First-principles data

Within r2SCAN+rVV10, a bilayer of α-In₂Se₃-type In₂S₃, upper layer fourfold side up and lower layer fourfold side down, sliding from AbBcA BaCcB to AbBcA CbAaC stacking (under -2% biaxial strain, stacking listed bottom to top, anions in uppercase) (remark: this method missed its lab check; a layer's own planes slip at some shifts, so it may keep its form only by symmetry) is found to have a width of a shear domain wall (Frenkel-Kontorova model) of 3.72 nm.
Within r2SCAN+rVV10, a MoSSe homobilayer with atomic sequence S-Mo-Se-Se-Mo-S from the bottom, on the sliding pathway from AbA BcB to AbA CaC (under +4% biaxial strain, stacking listed bottom to top, anions in uppercase) (remark: this method missed its lab check) is found to have a width of a shear domain wall (Frenkel-Kontorova model) of 3.65 nm.
a bilayer of WSSe (S-W-Se from the bottom) on WSSe (Se-W-S from the bottom) sliding from AbA BcB to AbA CaC stacking (at -2% biaxial strain, sites lettered from the bottom, anions in capitals) was studied in DFT (LDA) (remark: the same calculation in r2SCAN+rVV10 missed its lab check), where its width of a shear domain wall (Frenkel-Kontorova model) equals 4.10 nm.